Task: estimate the DFT-r2SCAN result for an O atom (bonded to 2 Ga and 1 Zn at 1.83 to 1.99 Å) in amorphous gallium-zinc oxide (1:1 Ga:Zn) (defect-free quenched configuration #4) (remark: such values missed their lab check; a learned potential made the glass; the sign means little, as η is near 1).
Answer: oxygen-17 quadrupolar coupling C_Q -4.78 MHz and quadrupolar asymmetry 0.98